r2SCAN predicts that an O atom (bonded to 1 In and 2 Ga; 2.57 Å from the defect) at an O vacancy holding one H (charge +1; as H on metal; the missing O was bonded to 1 In and 2 Ga; nearest metals Ga at 1.7 Å, In at 2.7 Å, Ga at 2.9 Å, Ga at 3.0 Å and Zn at 3.1 Å) in amorphous InGaZnO_x (In/Ga/Zn molar ratio 1/2/1) (remark: such values missed their lab check; a learned potential made the glass) has a ¹⁷O quadrupolar coupling constant C_Q of 5.62 MHz and an EFG tensor asymmetry of 0.59.
r2SCAN gives an O atom (neighbours Zn at 2.00 Å (which has 4 O), Zn at 2.02 Å (4 O), Zn at 2.03 Å (4 O), In at 2.17 Å (6 O); 3.62 Å from the defect) at an O vacancy with one H 3.4 Å away (charge -1; as H on metal; the missing O was bonded to 1 Ga and 3 Zn; the metals nearest to the vacant site are Zn at 1.5 Å, Ga at 1.6 Å, Zn at 2.8 Å, Zn at 3.3 Å and Zn at 3.4 Å) in amorphous InGaZnO_x (In/Ga/Zn molar ratio 1/1/2) (remark: such values missed their lab check; a learned potential made the glass; metals trap two of the electrons, and in HSE06 such forms are almost never as stable as charge +1) a ¹⁷O quadrupolar coupling constant C_Q of -1.38 MHz and an EFG tensor asymmetry of 0.39.
LAK on r²SCAN geometries predicts that an O atom (bonded to 2 Ga and 1 Zn; 3.65 Å from the defect) at an O vacancy holding two H (charge +2; as one H on metal and a hydroxyl; the missing O was bonded to 1 In, 1 Ga and 1 Zn; nearest metals Ga at 2.1 Å, Zn at 2.2 Å, In at 2.7 Å, Ga at 2.8 Å and Zn at 3.1 Å) in amorphous InGaZnO_x (In/Ga/Zn molar ratio 1/4/1) (remark: such values missed their lab check; a learned potential made the glass) has a ¹⁷O quadrupolar coupling constant C_Q of 5.04 MHz.
LAK on r²SCAN geometries gives an O atom (bonded to 3 Ga; 3.01 Å from the defect) at interstitial H (charge -1; as H on metal; nearest metals Ga at 1.6 Å, Ga at 2.8 Å, Ga at 2.9 Å, Ga at 3.0 Å and Ga at 3.2 Å) in amorphous-phase Ga2O3 (remark: such values missed their lab check; a learned potential made the glass; usually not the lowest form at this charge) a ¹⁷O quadrupolar coupling constant C_Q of 4.10 MHz.
LAK on r²SCAN geometries gives an O atom (bonded to 2 In and 1 Zn; 3.80 Å from the defect) at an O vacancy (charge 0; the missing O was bonded to 3 In and 1 Zn; nearest metals In at 1.8 Å, In at 2.1 Å, Zn at 2.4 Å, In at 2.4 Å and Ga at 2.9 Å) in amorphous InGaZnO_x (In/Ga/Zn molar ratio 3/1/1) (remark: such values missed their lab check; a learned potential made the glass) a ¹⁷O quadrupolar coupling constant C_Q of 4.87 MHz.
LAK on r²SCAN geometries gives an O atom (bonded to 1 In and 2 Ga at 1.83 to 2.11 Å) in amorphous InGaZnO_x (In/Ga/Zn molar ratio 3/2/1) (quenched structure 5, no defects) (remark: such values missed their lab check; a learned potential made the glass) a ¹⁷O quadrupolar coupling constant C_Q of 4.49 MHz.
LAK on r²SCAN geometries predicts that an O atom (bonded to 1 In and 2 Ga; 3.20 Å from the defect) at an O vacancy (charge +2; the missing O was bonded to 2 In and 1 Ga; nearest metals In at 2.1 Å, In at 2.7 Å, Ga at 3.0 Å, Ga at 3.0 Å and Ga at 3.2 Å) in amorphous In-Ga oxide (In:Ga = 1:1) (remark: such values missed their lab check; a learned potential made the glass; includes a lasting rearrangement of the glass; the sign means little, as η is near 1) has a ¹⁷O quadrupolar coupling constant C_Q of 4.48 MHz.
HSE06 on r²SCAN geometries gives an O atom (bonded to 1 In and 2 Ga; 3.25 Å from the defect) at interstitial H (charge -1; as H on metal; nearest metals Ga at 1.5 Å, In at 2.3 Å, Ga at 2.3 Å, Ga at 3.5 Å and Ga at 3.5 Å) in In-Ga-O in the amorphous phase (In:Ga at. ratio 1:5) (remark: such values missed their lab check; a learned potential made the glass; usually not the lowest form at this charge; includes a lasting rearrangement of the glass) a ¹⁷O quadrupolar coupling constant C_Q of 7.08 MHz.
LAK on r²SCAN geometries predicts that an O atom (bonded to 4 In; 3.35 Å from the defect) at an O vacancy holding two H (charge +2; as one H on metal and a hydroxyl; the missing O was bonded to 1 In and 3 Zn; nearest metals Zn at 1.7 Å, In at 1.9 Å, Zn at 2.2 Å, Zn at 2.7 Å and In at 3.3 Å) in In-Zn-O in the amorphous phase (In:Zn at. ratio 1:2) (remark: such values missed their lab check; a learned potential made the glass) has a ¹⁷O quadrupolar coupling constant C_Q of -2.68 MHz.
r²SCAN with semicore states predicts that an O atom (bonded to 1 Ga and 2 Zn at 1.82 to 1.96 Å) (the higher in coupling of 2 such) in Ga-Zn-O in the amorphous phase (Ga:Zn at. ratio 1:2) (quenched structure 5, no defects) (remark: such values missed their lab check; a learned potential made the glass) has a ¹⁷O quadrupolar coupling constant C_Q of 5.01 MHz.
HSE06 on r²SCAN geometries predicts that an O atom (bonded to 3 Ga; 2.72 Å from the defect) at interstitial H (charge -1; as H on metal; nearest metals Ga at 1.6 Å, Zn at 1.8 Å, Zn at 3.0 Å, Ga at 3.4 Å and Ga at 3.4 Å) in amorphous Ga-Zn oxide (Ga:Zn = 2:1) (remark: such values missed their lab check; a learned potential made the glass; usually not the lowest form at this charge) has a ¹⁷O quadrupolar coupling constant C_Q of 5.98 MHz.
r2SCAN gives an O atom (bonded to 3 In; 3.77 Å from the defect) at an O vacancy (charge 0; the missing O was bonded to 3 In and 1 Zn; nearest metals Zn at 1.8 Å, In at 1.8 Å, In at 2.5 Å, In at 2.7 Å and Zn at 3.8 Å) in In-Zn-O in the amorphous phase (In:Zn at. ratio 2:1) (remark: such values missed their lab check; a learned potential made the glass; the sign means little, as η is near 1) a ¹⁷O quadrupolar coupling constant C_Q of 4.33 MHz and an EFG tensor asymmetry of 0.98.